| Formula | Space group | System | Theory | Result |
|---|---|---|---|---|
| Nb6CoGa3 | Amm2, no. 38 | (011) face | r²SCAN | surface energy 2.1 J/m² |
| Cu16Mg7PtSi8Se24S8 | Cm | - | r2SCANh | magnetic moment 0.0 μB per atom |
| TaNi4PtTe2 | I4/mmm, no. 139 | - | r²SCAN | magnetic moment 0.0 μB per atom |
| V5B6 | I41/amd | - | revTPSS | density 5.64 g/cm³; states at Fermi level 0.35 per eV per atom |
| NiCuBi | Fm-3m, no. 225 | - | r2SCAN+rVV10 | density 10.97 g/cm³; cohesive energy 3.79 eV/atom; states at Fermi level 0.562 per eV per atom |
| InO(NO3) | P2_1/c, no. 14 | - | rev-vdW-DF2 | density 4.10 g/cm³; energy above competing phases 22 meV/atom |
| Ra7Ba25O32 | R-3m | - | r²SCAN | density 6.58 g/cm³; energy above competing phases 4 meV/atom; cohesive energy 5.08 eV/atom |
| SrSiF6 | R-3, no. 148 | - | r²SCAN | volume 12 Å³ per atom |
| RbCa3FeTa3O13 | P2_1, no. 4 | - | r²SCAN | density 6.06 g/cm³; energy above competing phases 14 meV/atom; cohesive energy 6.41 eV/atom |
| FeNi3Si2P10 | P-1, no. 2 | - | r²SCAN | bulk modulus 142 GPa |
| Ag8ZnGa7O16 | R-3m | - | r²SCAN | density 7.24 g/cm³; energy above competing phases 14 meV/atom; cohesive energy 4.15 eV/atom; states at Fermi level 0.21 per eV per atom |
| Bi2O(SeO3)(SeO4) | C2/c, no. 15 | - | r2SCAN+rVV10, at 300 K with vibrations | volume at 300 K with vibrations by r2SCAN 14.70 Å³ per atom |
| GdAg7Mn7InF48 | P1 | - | r2SCAN+U | shear modulus 16 GPa; Young's modulus 41 GPa |
| AgAuSe | C2/m, no. 12 | - | r2SCANh | formation energy -0.2 eV per atom |
| Ag2BiNbO6 | R3 | - | r²SCAN | density 7.22 g/cm³; energy above competing phases 118 meV/atom; cohesive energy 4.48 eV/atom |
| Pd2SiSe4 | I4/m, no. 87 | (110) face, slab: large | the study of adsorption in HSE06 (starting from r2SCAN's structures) | adsorption energy of CO by HSE06 -1.28 eV |